DFT results

zinc-blende GaSb (space group F-43m), interstitial Cu | DD-RSH-CAM (remark: an unsure finite-size correction; a lower state may be missing; the guest may have taken a host atom's site; spin-orbit coupling matters here, and is left out; less sure for a partly filled d or f shell; this method missed its lab check) | transition level above valence band (+1/-1) 0.75 eV | transition level below conduction band (+1/-1) 0.27 eV